SiO2 on Si(001), Si atom (bonded to 1 F at 1.57 Å and 3 O at 1.60 Å; bonded to the added F; 3.7 Å into the amorphous SiO2 from the interface) at an O dangling bond (backed by one Si) with F in place of the O (charge 0; 3.9 Å into the amorphous SiO2 from the interface) in a stack by r²SCAN ΔSCF on HSE06 geometries (remark: atoms' shifts narrowly missed their lab check; one small model of the interface; the frozen core made Si's shifts 12% too large in test molecules) -> ΔBE (Si 2p, same atom, with defect minus without) 0.65 eV